DFT results

| compound | functional | remark | result |
|---|---|---|---|
| one adsorbed Ge atom on an Ir(111) substrate | RPBE | the same calculation in r2SCAN+rVV10 missed its lab check on barriers | lowest hopping diffusion barrier 0.166 eV |
| one adsorbed Rh atom on an Ru(0001) substrate | RPBE | the same calculation in r2SCAN+rVV10 missed its lab check on barriers | lowest hopping diffusion barrier 0.367 eV |
| one adsorbed Hf atom on an Mo(110) substrate | r2SCAN+rVV10 | this method missed its lab check on barriers | lowest hopping diffusion barrier 0.357 eV |
| one adsorbed Mo atom on an Co(10-10) substrate | r2SCAN+rVV10 | this method missed its lab check on barriers; functionals disagree on its spin | lowest hopping diffusion barrier 0.047 eV; hopping diffusion barrier along the second easiest direction 0.994 eV; exchange-mechanism migration barrier of the adatom at the surface 0.773 eV |